## C7H14ClNO6 in P-1
r2SCAN+rVV10 results
electrons per atom (filled shells, N 2p): 3.2
band centre from the valence band top (filled shells, N 2p): -7.66 eV
electrons per atom (filled shells, Cl 3p): 5.7
band centre from the valence band top (filled shells, Cl 3p): -0.34 eV

## niobium arsenide Nb3As2 in P4/m
r2SCAN results
nearest neighbours (Nb–As): 2.55 Å
nearest neighbours (Nb–Nb): 2.87 Å

## rubidium lithium protactinium chloride RbLiPaCl6 in P-31c
r2SCAN+rVV10 shifted to the HSE06 gap results
refractive index at long wavelengths: 1.62
electronic permittivity: 2.61
refractive index at 589 nm: 1.63
birefringence at long wavelengths: 0.012
birefringence at 589 nm: 0.013
Abbe number: 47

## Cu2AuGa in P4/mmm
r2SCAN results
field gradient Vzz (Cu): -3.01 ×10²¹ V/m²
field gradient's asymmetry (Cu): 0.22
quadrupole coupling size (Cu): 16.0 MHz
highest NQR line (Cu): 8.08 MHz
field gradient Vzz (Ga): 0.24 ×10²¹ V/m²
field gradient's asymmetry (Ga): 0.00

## La6CmO12 in R-3
r2SCAN results
electrons per atom (filled shells, La 5d): 1.1
band centre from the valence band top (filled shells, La 5d): -1.81 eV
electrons per atom (filled shells, La 4f): 0.2
band centre from the valence band top (filled shells, La 4f): -0.85 eV
electrons per atom (filled shells, Cm 6d): 1.5
band centre from the valence band top (filled shells, Cm 6d): -2.80 eV

## lanthanum manganese germanide LaMn6Ge6 in Amm2
r2SCAN results
field gradient Vzz (La): -0.87 ×10²¹ V/m²
field gradient's asymmetry (La): 0.58
quadrupole coupling size (La): 4.33 MHz
highest NQR line (La): 0.895 MHz

## Br4F2Rb2Th in C2/m
r2SCAN with spin–orbit coupling results
valence spin splitting: 0.00 meV
valence spin splitting coefficient α: 0.00 eV Å
conduction spin splitting: 0.00 meV
conduction spin splitting coefficient α: 0.00 eV Å

## Ti4C2SbTe in P-6m2
r2SCAN results
unscreened plasma energy of free electrons: 3.87 eV
least unscreened plasma energy over polarisations: 2.93 eV
lowest plasmon: 19.43 eV
plasmonic quality −ε1/ε2 at 633 nm: 0.14
sunlight absorbed by an opaque piece: 44 %
daylight through a 10 nm film: 34 %